## GeMgMn in P4/nmm
r2SCAN results
mass density: 4.80 g/cm3
decomposition energy ΔE_d (compound minus competing phases): -36 meV atom⁻¹
atomisation energy per atom: 3.24 eV atom⁻¹
DOS at E_F: 0.29 per eV per atom

## Co₂NiSi₂ in Pmma
r2SCAN results
mass density: 6.85 g/cm3
decomposition energy ΔE_d (compound minus competing phases): 87 meV atom⁻¹
atomisation energy per atom: 5.03 eV atom⁻¹
DOS at E_F: 0.43 per eV per atom